crystal & case & functional & remark & E$_{bind}$ (>0 if bound) with respect to 2 separate H_i at 6.0 Å inside a-InGaZnO$_{4}$, E$_{F}$ at the a-InGaZnO$_{4}$ conduction-band minimum [eV] \\
\hline
complex of one oxygen vacancy and 2 hydrogen atoms near the a-SiO$_{2}$/a-InGaZnO$_{4}$ interface & 3.1 angstroms inside the InGaZnO$_{4}$ (amorphous) from interface 2 & hybrid DFT (HSE06) & one site in one model; not checked against measurements & -0.64 \\